Computed values

Task: estimate the rev-vdW-DF2 result for a parallel bilayer of WS2 in AbA BcB stacking (at -1% biaxial strain, sites lettered from the bottom, anions in capitals) (remark: not checked against measurements; sensitive to the choice of valence shells).
Answer: interlayer spacing d (between the facing atomic planes) 3.064 angstrom